First-principles data

r2SCAN+rVV10 gives free-standing hexagonal BN monolayer with one B atom replaced by Ge a lowest-energy charge state for a mid-gap Fermi level of 0.00 e.
HSE06 ΔSCF on r2SCAN+rVV10 geometries predicts that an N atom (in C6H18N3Si; bonded to 2 C and Si; one of 2 alike) of reacted SiH(NMe2)3 (split into C6H18N3Si (on O and Zn) and H (on Ga)) on clean a-InGaZnO4 slab (coverage 0.86 per nm²) (remark: not checked against measurements; one small patch, and a learned potential made the glass; other products may be lower) has a N 1s XPS chemical shift vs. gas-phase SiH[N(CH3)2]3 (N bonded to 2 C and Si) of 0.62 eV.